First-principles data

When Sr4BiTe2Br in I4/mmm is calculated with PBEsol, the elastic tensor component C13 is 9.74 GPa, the elastic tensor component C33 is 63.97 GPa, the elastic tensor component C44 is 12.90 GPa, the polycrystalline Poisson's ratio ν (Hill average) is 0.246, the longitudinal wave velocity of the polycrystalline aggregate is 3.318 km s⁻¹ and the polycrystalline transverse sound velocity is 1.926 km s⁻¹.
We ran HSE06 on monoclinic Pb2Cd2SSe3 in Pm (applied [001]–[010] shear of +3.6%) and found that its computed band gap is 1.0 eV.